First-principles data

crystal & space group & system & method & remark & result \\
\hline
Fe2Co3Ni3 & P4mm & +1% uniaxial strain along [001] & PBEsol & - & density of states within about 0.2 eV of the Fermi level 0.829 states/eV per atom; spin polarisation near the Fermi level -53.87 %; largest spin moment on one atom 2.692 μB \\
Li2CuN & P3m1 & +1.5% uniaxial strain along [11-20] & PBE & - & density of states within about 0.2 eV of the Fermi level 0.084 states/eV per atom; energy relative to the unstrained cell 0.674 meV/atom; uniaxial stress, positive in tension 1.293 GPa \\
SrCaTa2O6 & Imm2 & -1.2% biaxial strain in the (001) plane & r2SCAN & - & density of states within about 0.2 eV of the Fermi level 0.273 states/eV per atom; energy relative to the unstrained cell 3.517 meV/atom; mean in-plane stress, positive in tension -3.428 GPa \\
trigonal NbWSSe$_{3}$ & P3m1, No. 156 & - & LDA & - & density of states within about 0.2 eV of the Fermi level 0.489 states/eV per atom \\
Tb3Al & Pm-3m & +2% uniaxial strain along [111], other dimensions held & rSCAN & - & density of states within about 0.2 eV of the Fermi level 0.811 states/eV per atom; mean Fermi velocity 2.177 10⁵ m/s; spin polarisation near the Fermi level 6.08 %; largest spin moment on one atom 6.091 μB \\
TaW4Mo3 & Cmmm & +2% uniaxial strain along [010] & SCAN & - & density of states within about 0.2 eV of the Fermi level 0.429 states/eV per atom \\
trigonal VMoN$_{2}$ & P-3m1, No. 164 & under biaxial strain of +3% in the (0001) plane & WC & - & density of states within about 0.2 eV of the Fermi level 0.501 states/eV per atom; mean Fermi velocity 4.534 10⁵ m/s; energy relative to the unstrained cell 33.92 meV/atom; mean in-plane stress, positive in tension 19.08 GPa \\
face-centered cubic Pd & - & under biaxial strain of -1% in the (001) plane & LDA & - & density of states within about 0.2 eV of the Fermi level 2.037 states/eV per atom; mean Fermi velocity 3.094 10⁵ m/s; energy relative to the unstrained cell 1.391 meV/atom; mean in-plane stress, positive in tension -1.793 GPa \\
rhombohedral ordered InP$_{0.2}$Sb$_{0.8}$ & R3m, No. 160 & - & PBE & doubtful & density of states within about 0.2 eV of the Fermi level 0.046 states/eV per atom \\
hexagonal Ni$_{2}$Ge & P6$_{3}$/mmc, No. 194 & under an applied pressure of 15 GPa & rVV10 & - & density of states within about 0.2 eV of the Fermi level 0.559 states/eV per atom \\
tetragonal LaBC & I4mm, No. 107 & - & r2SCAN & - & density of states within about 0.2 eV of the Fermi level 0.412 states/eV per atom; mean Fermi velocity 2.329 10⁵ m/s \\
tetragonal ordered Si$_{1.5}$Ge$_{0.5}$C & I-4m2, No. 119 & ε_[110] = +1.6%, uniaxial & PBEsol+D3 & - & density of states within about 0.2 eV of the Fermi level 0.197 states/eV per atom; energy relative to the unstrained cell 1.631 meV/atom; uniaxial stress, positive in tension 2.970 GPa \\
trigonal Pt$_{2}$Al$_{3}$ & P-3m1, No. 164 & - & optB86b-vdW & - & density of states within about 0.2 eV of the Fermi level 0.175 states/eV per atom \\
monoclinic Ti$_{2}$TaVC$_{4}$ & C2/m, No. 12 & under biaxial strain of -3% in the (001) plane & PBE & - & density of states within about 0.2 eV of the Fermi level 0.345 states/eV per atom \\
cubic Laves phase SrPt$_{2}$ & - & lattice fixed to that of BaPt$_{2}$ & r2SCAN & - & density of states within about 0.2 eV of the Fermi level 0.625 states/eV per atom; shear modulus (Hill average) 39.43 GPa; Young's modulus (Hill average) 103.0 GPa; elastic constant C11 132.3 GPa; elastic constant C12 66.28 GPa; elastic constant C44 44.42 GPa \\
zinc blende NbN & - & - & RPBE & - & density of states within about 0.2 eV of the Fermi level 0.710 states/eV per atom; mean Fermi velocity 3.718 10⁵ m/s; energy relative to the WC type structure 406.1 meV/atom \\